Calculated properties

DFT (PBEsol) predicts that Hf substituting for Ti (14-fold site) in Ti5Ga4 (P63/mcm) (5% Hf) has a density of states within about 0.4 eV of the Fermi energy of 1.038 states/eV per atom.
DFT-LDA predicts that HfZrNb2O8 (Pm) has a density of states within about 0.4 eV of the Fermi energy of 0.422 states/eV per atom.
MS2 gives a neutral vacancy on the Sc sublattice (VSc) in ScLiSn (No. 216) (24-atom cell) a density of states within about 0.4 eV of the Fermi energy of 0.363 states/eV per atom.
DFT (PBEsol) gives La$_{3}$In$_{4}$Ge (No. 140) a density of states within about 0.4 eV of the Fermi energy of 0.625 states/eV per atom.